Calculated properties

Within r2SCAN, H at the Ta-terminated Cu(111)/B1-TaN(111) coincidence interface (most stable site, solute coverage 1 atom per 0.72 nm², 13:9 coincidence cell, 13.9° rotation, TaN strained -2.3% and -2.3%) (remark: an idealized interface, with no sites tried inside the TaN; the partner has distorted) is found to have a shortest H–Cu interatomic distance involving the solute of 1.84 Å, a shortest H–Ta interatomic distance involving the solute of 1.96 Å, a shortest H–N interatomic distance involving the solute of 2.53 Å, a Bader charge on the H solute atom of -0.59 e and a Voronoi polyhedral volume of the H solute atom of 9.1 Å³.